Simulation summary

When the (11-20) surface of Mg4Pt2GaSi (P-6m2) (8.6 Å film) is calculated with MACE-MPA-0 (machine-learned potential), the E_surf is 0.9 J m⁻².
When the SrMgAu₂Ga₂ (10-10) surface (P-3m1) (d_slab = 7.7 Å) is calculated with r2SCAN+SOC (remark: doubtful: it includes the strain energy of another functional's geometry), the E_surf is 1.0 J m⁻².